a hexagonal CuHf₅Sb₃(101̄0) slab (#193) was studied in RPBE (remark: on (10−10), next to Hf), where its activation barrier E_a for H₂O(ads) dissociation calculated with the RPBE functional equals 0.44 eV, its transition-state energy E_TS for dissociative adsorption of H₂O with the RPBE functional equals -0.05 eV and its dissociative chemisorption energy of H₂O with fragments on neighbouring sites at the RPBE level equals -2.34 eV.